## Al7BN8 [Cm], La on B's site, an ordered alloy
r2SCAN results
nearest-neighbour La–N distance, charge state +1: 2.29 Å
La dopant offset from the lattice site at q = +1: 0.09 Å
nearest-neighbour La–N distance, charge state 0: 2.30 Å
La dopant offset from the lattice site at q = 0: 0.11 Å

## alpha-Si3N4, La incorporated on the Si sublattice, Wyckoff 6c, CN = 4 (N), d_avg = 1.74 Å
r2SCAN results
remark: this charge state isn't settled
nearest-neighbour La–N distance, charge state -1: 2.33 Å
La dopant offset from the lattice site at q = -1: 2.22 Å
nearest-neighbour La–N distance, charge state -2: 2.41 Å
La dopant offset from the lattice site at q = -2: 2.26 Å

## YAl3N4 [No. 8], La incorporated on the Y sublattice, chemically ordered alloy
HSE06 results
nearest-neighbour La–N distance, charge state +1: 2.19 Å
La dopant offset from the lattice site at q = +1: 0.19 Å
nearest-neighbour La–N distance, charge state 0: 2.22 Å
La dopant offset from the lattice site at q = 0: 0.04 Å